DFT results

Formula & Space group & Case & Functional & Remark & Result \\
\hline
LaLuO3 & Pnma & +3% uniaxial strain along [010] & PBE & - & first-shell Lu bond distance (max.) 2.289 Å; mean transverse normal strain -0.769 % \\
LuGaPAs & Pmm2, orthorhombic & biaxially strained by +1.6% in the (010) plane & PBEsol & - & first-shell Lu bond distance (max.) 2.716 Å; (010) out-of-plane strain -1.315 % \\
LuGa$_3$O$_6$ & Cm, monoclinic & biaxially strained by -1.2% in the (010) plane & PBE & - & first-shell Lu bond distance (max.) 2.234 Å; (010) out-of-plane strain 0.737 % \\
LuAlO$_3$ & R3c, rhombohedral & biaxially strained by +0.8% in the (0001) plane & PBEsol & doubtful & first-shell Lu bond distance (max.) 2.411 Å \\
LuScSi$_2$O$_7$ & C2, monoclinic & -0.75% axial strain in the [100] direction & PBE & - & first-shell Lu bond distance (max.) 2.309 Å; mean transverse normal strain 0.242 % \\
LuTaO$_4$ & P2/c, monoclinic & biaxially strained by -1.5% in the (001) plane & PBE & - & first-shell Lu bond distance (max.) 2.272 Å; (001) out-of-plane strain 0.970 % \\